Calculated properties

tetragonal PuTa4O12 [I4/mmm, tetragonal] was studied in r2SCAN, where its E_f equals -3.13 eV per atom.

Within r2SCAN, skutterudite cobalt triarsenide is found to have an E_f of -0.28 eV per atom.

cubic Ba2CaPtO6 [Fm-3m, cubic] was studied in r2SCAN, where its E_f equals -2.18 eV per atom.

Within r²SCAN+rVV10, monoclinic Ba2As2Te5 [P21, monoclinic] is found to have an E_f of -0.95 eV per atom.

Within r2SCAN, FeB-type YNi is found to have an E_f of -0.37 eV per atom.

tetragonal CaCrNiP2 [I-4m2, tetragonal] was studied in r2SCAN, where its E_f equals -0.85 eV per atom.

Within r2SCAN, orthorhombic Y6Ru2Bi [Immm, orthorhombic] is found to have an E_f of -0.45 eV per atom.

Within r²SCAN+rVV10, monoclinic CsCrSnS4 [Pm, monoclinic] is found to have an E_f of -1.02 eV per atom.

Mg4Ir2SnSi [P-6m2] was studied in r2SCAN, where its E_f equals -0.48 eV per atom.

Li2AgPuCl6 [R3] was studied in r²SCAN+U, where its E_f equals -1.90 eV per atom.

monoclinic LiLaNpO5 [C2/c, monoclinic] was studied in r2SCAN, where its E_f equals -3.16 eV per atom.

Within r2SCAN, tetragonal Sc2NiIr3Si4 [P-4m2, tetragonal] is found to have an E_f of -0.95 eV per atom.

TlCuNpTe3 [Cmcm] was studied in r²SCAN+rVV10, where its E_f equals -0.71 eV per atom.

rhombohedral ScNi3 [R-3m, rhombohedral] was studied in r2SCAN, where its E_f equals -0.40 eV per atom.

monoclinic Fe3Ni6Ge [P21/m, monoclinic] was studied in r2SCAN, where its E_f equals -0.12 eV per atom.

Within r2SCAN, orthorhombic Fr2Be3S4 [Ibam, orthorhombic] is found to have an E_f of -1.23 eV per atom.